Computed values

r²SCAN+U run on BaZnMnF6 (space group P312) finished: electron band mass = 0.54 m0
r²SCAN+U+rVV10 run on Cs2TiI5 (space group I4mm) finished: electron band mass = 22.00 m0